{"formula": "Bi₆ZnO₇(PO₄)₂", "sg": "#5", "xc": "r²SCAN", "V_zz(Zn) [×10²¹ V/m²]": 9.89, "zinc electric field gradient (EFG) asymmetry parameter": 0.74, "Zn quadrupolar coupling magnitude [MHz]": 29.2, "Zn NQR frequency ν_NQR (highest line) [MHz]": 8.06}
{"formula": "Cu₄MnSe₄", "sg": "#121", "xc": "HSE06", "theoretical band gap [eV]": 0.00}
{"formula": "BaAgAuSb₂", "sg": "#119", "xc": "r2SCAN+rVV10", "mean Bader basin volume V_Bader of Ba [Å³]": 27.8, "mean Bader basin volume V_Bader of Ag [Å³]": 22.1, "mean Bader basin volume V_Bader of Au [Å³]": 26.7, "mean Bader basin volume V_Bader of Sb [Å³]": 29.1}
{"formula": "OsBr₃Cl₂", "sg": "#2", "xc": "r2SCAN+rVV10 shifted to the HSE06 gap", "long-wavelength refractive index": 2.64, "clamped-ion dielectric permittivity ε(∞)": 6.98, "n at 589 nm": 3.06, "static electronic birefringence": 0.227, "birefringence at 589 nm": 0.765, "direct absorption edge (α = 1 μm⁻¹) [eV]": 1.57}
{"formula": "NiNb₂Te₂O₁₀", "sg": "#2", "xc": "r2SCAN+U", "n(Ni 3d) per atom summed over filled states": 8.2, "occupied Ni 3d band centre relative to the VBM [eV]": -2.26, "n(Nb 4d) per atom summed over filled states": 2.5, "occupied Nb 4d band centre relative to the VBM [eV]": -3.70, "n(Te 5s) per atom summed over filled states": 1.4, "occupied Te 5s band centre relative to the VBM [eV]": -8.18}
{"formula": "CaBe₂As₂", "sg": "#164", "xc": "r²SCAN", "n(As 4s) per atom summed over filled states": 1.4, "occupied As 4s band centre relative to the VBM [eV]": -11.25, "n(As 4p) per atom summed over filled states": 4.1, "occupied As 4p band centre relative to the VBM [eV]": -3.13}
{"formula": "DyCuAl", "sg": "P-62m", "xc": "r²SCAN", "bulk modulus [GPa]": 90}
{"formula": "Zn5Al4", "sg": "I4/mmm", "xc": "r²SCAN", "absorption cross section per unit volume of a small sphere in water from 400 to 700 nm [μm²/μm³]": 5.3, "absorption cross section per unit volume of a small sphere in water from 700 to 1350 nm [μm²/μm³]": 0.72}
{"formula": "SrMg₂P₂", "sg": "#164", "xc": "r²SCAN", "electron effective mass m* [m0]": 0.41}
{"formula": "Rb₂AuPuO₆", "sg": "#139", "xc": "r²SCAN", "electron density-of-states effective mass [m0]": 9.2, "effective conduction band density of states (300 K) [cm^-3]": 7e+20, "energy separation to the next conduction band of the same spin [eV]": 0.00, "valence-band hole effective mass [m0]": 1.2, "m_dh* [m0]": 3.4, "effective valence band density of states (300 K) [cm^-3]": 1.6e+20}
{"formula": "Ba2Pt4GeAs3", "sg": "P-4m2", "xc": "r²SCAN", "absorption cross section per unit volume of a small sphere in water from 400 to 700 nm [μm²/μm³]": 23, "absorption cross section per unit volume of a small sphere in water from 700 to 1350 nm [μm²/μm³]": 8.0}
{"formula": "AuCu3-type ThSn₃", "xc": "r²SCAN", "Im ε_inter at ħω = 3 eV": 15, "Im ε_inter at ħω = 5 eV": 8.6}